{"compound": "HfPdAs", "space_group": "P-62m", "method": "r2SCAN", "mean Bader basin volume (Hf) [Å³]": 14.3, "mean Bader basin volume (Pd) [Å³]": 17.8, "mean Bader basin volume (As) [Å³]": 18.9}
{"compound": "AgAu2Zn3", "space_group": "Cmmm", "method": "r2SCAN", "mean Bader basin volume (Ag) [Å³]": 17.3, "mean Bader basin volume (Au) [Å³]": 20.3, "mean Bader basin volume (Zn) [Å³]": 11.9}
{"compound": "gamma-tristrontium tungstate", "method": "r2SCAN", "mean Bader basin volume (Sr) [Å³]": 16.4, "mean Bader basin volume (W) [Å³]": 8.6, "mean Bader basin volume (O) [Å³]": 14.3}
{"compound": "triclinic AgBr5I", "space_group": "No. 2", "method": "r2SCAN+rVV10", "mean Bader basin volume (Ag) [Å³]": 18.4, "mean Bader basin volume (I) [Å³]": 28.7, "mean Bader basin volume (Br) [Å³]": 35.7}
{"compound": "monoclinic Cl12Cu5Ir", "space_group": "No. 12", "method": "r2SCAN+U+rVV10", "mean Bader basin volume (Cu) [Å³]": 11.1, "mean Bader basin volume (Ir) [Å³]": 14.5, "mean Bader basin volume (Cl) [Å³]": 25.2}
{"compound": "monoclinic Ca2Ir3O8", "space_group": "No. 12", "method": "r2SCAN", "mean Bader basin volume (Ca) [Å³]": 12.6, "mean Bader basin volume (Ir) [Å³]": 13.1, "mean Bader basin volume (O) [Å³]": 13.0}
{"compound": "orthorhombic OPtTi3", "space_group": "No. 63", "method": "r2SCAN", "mean Bader basin volume (Ti) [Å³]": 10.7, "mean Bader basin volume (Pt) [Å³]": 26.0, "mean Bader basin volume (O) [Å³]": 10.1}
{"compound": "Y6PtGe2Se3", "space_group": "C2/m", "method": "r2SCAN+rVV10", "mean Bader basin volume (Y) [Å³]": 15.8, "mean Bader basin volume (Pt) [Å³]": 34.3, "mean Bader basin volume (Ge) [Å³]": 33.9, "mean Bader basin volume (Se) [Å³]": 32.6}
{"compound": "BaCu2GeS4", "space_group": "I222", "method": "r2SCAN", "mean Bader basin volume (Ba) [Å³]": 27.0, "mean Bader basin volume (Cu) [Å³]": 16.4, "mean Bader basin volume (Ge) [Å³]": 12.7, "mean Bader basin volume (S) [Å³]": 27.8}
{"compound": "ZrRhPtAu", "space_group": "Pmmm", "method": "r2SCAN", "mean Bader basin volume (Zr) [Å³]": 12.0, "mean Bader basin volume (Rh) [Å³]": 16.6, "mean Bader basin volume (Pt) [Å³]": 18.8, "mean Bader basin volume (Au) [Å³]": 18.1}
{"compound": "monoclinic Au2FePd6", "space_group": "No. 12", "method": "r2SCAN", "mean Bader basin volume (Fe) [Å³]": 10.8, "mean Bader basin volume (Pd) [Å³]": 15.3, "mean Bader basin volume (Au) [Å³]": 17.4}
{"compound": "hexagonal PtSnZr", "space_group": "No. 186", "method": "r2SCAN", "mean Bader basin volume (Zr) [Å³]": 15.0, "mean Bader basin volume (Pt) [Å³]": 25.6, "mean Bader basin volume (Sn) [Å³]": 21.1}
{"compound": "monoclinic Br2CeCl2", "space_group": "No. 13", "method": "r2SCAN+rVV10", "mean Bader basin volume (Ce) [Å³]": 18.4, "mean Bader basin volume (Br) [Å³]": 39.8, "mean Bader basin volume (Cl) [Å³]": 32.7}
{"compound": "HfRh5P", "space_group": "P4/mmm", "method": "r2SCAN", "mean Bader basin volume (Hf) [Å³]": 11.7, "mean Bader basin volume (Rh) [Å³]": 15.8, "mean Bader basin volume (P) [Å³]": 11.6}
{"compound": "tetragonal CsNa2Se4V", "space_group": "No. 121", "method": "r2SCAN+rVV10", "mean Bader basin volume (Cs) [Å³]": 37.8, "mean Bader basin volume (Na) [Å³]": 11.3, "mean Bader basin volume (V) [Å³]": 10.9, "mean Bader basin volume (Se) [Å³]": 43.9}
{"compound": "tetragonal Ga3HfPt4Y2", "space_group": "No. 115", "method": "r2SCAN", "mean Bader basin volume (Y) [Å³]": 15.6, "mean Bader basin volume (Hf) [Å³]": 14.3, "mean Bader basin volume (Pt) [Å³]": 24.9, "mean Bader basin volume (Ga) [Å³]": 14.8}